Simulation summary

Calculations on Ga₇PAs₆ in R3m, No. 160 with r²SCAN yield a mean electron mass of 0.07 electron masses.

With SCAN+rVV10, we obtain for Sr9Te2SeC9 in P-62m (on the lattice of Ca9Te2SeC9) a mean electron mass of 1.24 electron masses.

Calculations on RbCaH3 in Pm-3m with AK13 yield a mean electron mass of 0.88 electron masses.

With HSE, we obtain for SrCr2O5 in P21/m a mean electron mass of 3.55 electron masses.

Calculations on Ca3ZrTi2O9 in P-3m1 with r²SCAN yield a mean electron mass of 0.66 electron masses.

With GGA-PBEsol, we obtain for MgCdZn₄Se₆ in Cm, No. 8 (with the lattice vectors of MgCdZn₄S₆) a mean electron mass of 0.13 electron masses.

With mBJ, we obtain for Al₂GeS in I-42d, No. 122 a mean electron mass of 0.37 electron masses.

Calculations on GeSnO₄ in C2, No. 5 with GGA-PBEsol yield a mean electron mass of 0.49 electron masses.